DFT results

BeSeTe2Zn2 (No. 156) | TM | electron effective mass: 0.15 electron masses